Computed values

compound	symmetry	theory	R at λ = 450 nm [%]	R at λ = 550 nm [%]	R at λ = 633 nm [%]	R at λ = 650 nm [%]
AlCuV4C2	P-6m2, No. 187	r²SCAN	49	48	52	55
BiPd15Y4	P4/mmm, No. 123	r²SCAN	57	50	47	46
VTiC2	R-3m, No. 166	r²SCAN	55	47	44	44
Ga2ZnPtSc4	R-3m, No. 166	r²SCAN	46	47	49	49
Zr2Sc3S8	C2/m, No. 12	r²SCAN	34	31	27	26
AuCu4Pd	P21/m, No. 11	r²SCAN	58	64	68	69
ZnRhCoNb	F-43m, No. 216	r²SCAN	57	54	53	53
Nb3Sc2Si3	Amm2, No. 38	r²SCAN	48	52	54	54
Ga4Rh3	R-3m, No. 166	r²SCAN	43	56	58	58
Sc3Au2Zn2	Cmmm	r²SCAN	37	44	55	59
InW3Te3	P63/m	r2SCAN+rVV10	46	48	47	47
LiEuCo4P4	P4/mmm	r²SCAN	42	49	52	52